## In-Ga-Zn oxide (amorphous, 3:1:1 metal atomic ratio), O atom (bonded to 2 In, 1 Ga and 1 Zn; 2.64 Å from the defect) at an O vacancy holding two H (charge +2; as one H on metal and a hydroxyl; the missing O was bonded to 3 In and 1 Ga; nearest metals Ga at 1.7 Å, In at 2.3 Å, In at 2.6 Å, In at 2.9 Å and In at 3.3 Å)
r²SCAN results
remark: not checked against measurements; a learned potential made the glass; without the cell's charged background, about 0.2 eV higher per unit of positive charge; with the core hole its sign may differ
initial-state O 1s core-level binding energy shift relative to the O average in the defect-free film: 0.24 eV
O 1s binding energy shift in the initial-state approximation, relative to the same atom without the defect: 0.07 eV

## amorphous InGaZnO4 of low density (5.24 g/cm³), O atom (bonded to 3 Ga; 3.21 Å from the defect) at an O vacancy (charge 0; the missing O was bonded to 1 In, 1 Ga and 1 Zn; nearest metals Ga at 1.5 Å, In at 1.9 Å, Zn at 3.0 Å, Zn at 3.4 Å and Zn at 3.7 Å)
r²SCAN results
remark: not checked against measurements; a learned potential made the glass; with the core hole its sign may differ
initial-state O 1s core-level binding energy shift relative to the O average in the defect-free film: 0.27 eV
O 1s binding energy shift in the initial-state approximation, relative to the same atom without the defect: 0.02 eV

## amorphous In-Ga-Zn oxide (In:Ga:Zn = 2:1:3), O atom (bonded to 1 In, 1 Ga and 2 Zn; 3.06 Å from the defect) at interstitial H (charge -1; as H on metal; nearest metals Zn at 1.6 Å, Zn at 1.9 Å, Zn at 2.8 Å, Zn at 3.0 Å and In at 3.1 Å)
r²SCAN results
remark: not checked against measurements; a learned potential made the glass; the structure isn't a minimum in HSE06; usually not the lowest form at this charge; without the cell's charged background, about 0.2 eV higher per unit of positive charge; with the core hole its sign may differ
initial-state O 1s core-level binding energy shift relative to the O average in the defect-free film: 0.71 eV
O 1s binding energy shift in the initial-state approximation, relative to the same atom without the defect: 0.05 eV

## In-Ga-Zn oxide (amorphous, 3:1:2 metal atomic ratio), O atom (bonded to 2 In and 2 Zn; 3.44 Å from the defect) at interstitial H (charge -1; as a hydroxyl; nearest metals Zn at 2.3 Å, Ga at 2.4 Å, Zn at 2.7 Å, In at 2.8 Å and Ga at 2.8 Å)
r²SCAN results
remark: not checked against measurements; a learned potential made the glass; it may ionize in a larger cell; metals trap two of the electrons, and in HSE06 such forms are almost never as stable as charge +1; includes a lasting rearrangement of the glass; without the cell's charged background, about 0.2 eV higher per unit of positive charge; with the core hole its sign may differ
initial-state O 1s core-level binding energy shift relative to the O average in the defect-free film: 0.06 eV
O 1s binding energy shift in the initial-state approximation, relative to the same atom without the defect: 0.18 eV

## In-Ga-Zn oxide (amorphous, 1:1:2 metal atomic ratio), O atom (bonded to 1 In, 1 Ga and 1 Zn; to 1 In, 1 Ga and 2 Zn without the defect; 2.91 Å from the defect) at interstitial H (charge -1; as a hydroxyl; nearest metals Zn at 2.3 Å, Zn at 2.5 Å, Zn at 2.6 Å, In at 2.9 Å and Zn at 2.9 Å)
r²SCAN results
remark: not checked against measurements; a learned potential made the glass; it may ionize in a larger cell; metals trap two of the electrons, and in HSE06 such forms are almost never as stable as charge +1; includes a lasting rearrangement of the glass; without the cell's charged background, about 0.2 eV higher per unit of positive charge; with the core hole its sign may differ
initial-state O 1s core-level binding energy shift relative to the O average in the defect-free film: -0.29 eV
O 1s binding energy shift in the initial-state approximation, relative to the same atom without the defect: -0.30 eV

## In-Ga-Zn oxide (amorphous, 2:1:2 metal atomic ratio), O atom (bonded to 3 In and 1 Zn; 3.65 Å from the defect) at interstitial H (charge -1; as H on metal; nearest metals Zn at 1.7 Å, In at 1.8 Å, In at 2.4 Å, In at 3.1 Å and Zn at 3.6 Å)
r²SCAN results
remark: not checked against measurements; a learned potential made the glass; usually not the lowest form at this charge; without the cell's charged background, about 0.2 eV higher per unit of positive charge; with the core hole its sign may differ
initial-state O 1s core-level binding energy shift relative to the O average in the defect-free film: 0.42 eV
O 1s binding energy shift in the initial-state approximation, relative to the same atom without the defect: -0.08 eV

## gallium zinc oxide (amorphous, 1 Ga per 1 Zn), O atom (bonded to 1 Ga and 3 Zn; to 1 Ga and 2 Zn without the defect; 2.30 Å from the defect) at an O vacancy (charge +2; the missing O was bonded to 1 Ga and 3 Zn; nearest metals Ga at 2.1 Å, Zn at 2.2 Å, Zn at 2.2 Å, Zn at 2.2 Å and Ga at 3.0 Å)
r²SCAN results
remark: not checked against measurements; a learned potential made the glass; includes a lasting rearrangement of the glass; without the cell's charged background, about 0.2 eV higher per unit of positive charge; with the core hole its sign may differ
initial-state O 1s core-level binding energy shift relative to the O average in the defect-free film: 0.29 eV
O 1s binding energy shift in the initial-state approximation, relative to the same atom without the defect: 0.56 eV

## amorphous Ga₂O₃ (a-Ga₂O₃), O atom (bonded to 3 Ga; 2.70 Å from the defect) at an O vacancy (charge 0; the missing O was bonded to 3 Ga; nearest metals Ga at 1.4 Å, Ga at 1.6 Å, Ga at 2.1 Å, Ga at 3.0 Å and Ga at 3.4 Å)
r²SCAN results
remark: not checked against measurements; a learned potential made the glass; with the core hole its sign may differ
initial-state O 1s core-level binding energy shift relative to the O average in the defect-free film: 0.18 eV
O 1s binding energy shift in the initial-state approximation, relative to the same atom without the defect: -0.16 eV